Crystal	Method	Remark	Segregation energy from the same defect in bulk WSi2 (negative if bound) [eV]
diffusion of the Si vacancy along the (103)[010] symmetric tilt grain boundary in C11b WSi2	r2SCAN	not checked against measurements	-1.24